{"formula": "junction between In0.125Ga0.875As0.1875Sb0.8125 and GaSb, coherently strained to (001)-oriented GaSb", "xc": "HSE06 + SOC", "conduction band discontinuity ΔE_c (positive if higher in GaSb) [eV]": 0.283, "valence band discontinuity ΔE_v (positive if higher in In0.125Ga0.875As0.1875Sb0.8125) [eV]": -0.0481, "calculated bandgap of In0.125Ga0.875As0.1875Sb0.8125 [eV]": 0.355, "calculated bandgap of GaSb [eV]": 0.589}
{"formula": "Im-3m Ta(100) on Fm-3m CaO(100)", "xc": "r²SCAN+rVV10", "minimum interfacial distance [Å]": 2.18, "interface dipole [eV]": 3.29}
{"formula": "HfMoB2", "sg": "Amm2, no. 38", "case": "partner: Cu(111), face: (0 0 1)", "xc": "r²SCAN+rVV10", "work of adhesion to Cu(111) (r2SCAN+rVV10) [J/m²]": 3.70, "r2SCAN+rVV10 wetting ratio with Cu(111)": 0.99}
{"formula": "monoclinic NiPS3 (001) with a monoclinic MnPS3 (001) overlayer", "xc": "r²SCAN+rVV10", "work of separation W_sep [J/m²]": 0.310, "minimum interfacial distance [Å]": 3.80, "interface dipole [eV]": -0.0231}
{"formula": "cubic SiGe (110) with an orthorhombic Ca2SnO4 (101) overlayer", "xc": "r²SCAN+rVV10", "work of separation W_sep [J/m²]": 1.58, "minimum interfacial distance [Å]": 1.62, "interface dipole [eV]": -2.06}
{"formula": "cubic MgSe (100) deposited on orthorhombic SiS2 (010), coincidence cell 2", "xc": "r²SCAN+rVV10 with HSE06 band edges", "valence band discontinuity ΔE_v (positive if higher in MgSe) [eV]": 2.10, "conduction band discontinuity ΔE_c (positive if higher in MgSe) [eV]": 0.762}
{"formula": "cubic GaN (110) with a tetragonal SnO2 (110) overlayer", "xc": "r²SCAN+rVV10", "work of separation W_sep [J/m²]": 1.07, "minimum interfacial distance [Å]": 1.92, "interface dipole [eV]": 0.224}
{"formula": "rhombohedral Cs2O (0001) with a cubic MgO (100) overlayer, coincidence cell 2", "xc": "r²SCAN+rVV10", "work of separation W_sep [J/m²]": 0.259, "minimum interfacial distance [Å]": 3.60, "interface dipole [eV]": 0.199}